DFT results

Compound; Space group; Method; Result
MnRh5S8; No. 216; r2SCAN; "shortest Rh–S bond length 2.34 Å; shortest Mn–S bond length 2.35 Å"
Sr2Ag5In4; Fmmm; r2SCAN; "Ag 4d PDOS per atom integrated over occupied states 9.8; centre of gravity of the occupied Ag 4d states with respect to the Fermi energy -5.13 eV; In 5s PDOS per atom integrated over occupied states 1.4; centre of gravity of the occupied In 5s states with respect to the Fermi energy -5.77 eV; In 5p PDOS per atom integrated over occupied states 2.7; centre of gravity of the occupied In 5p states with respect to the Fermi energy -2.56 eV"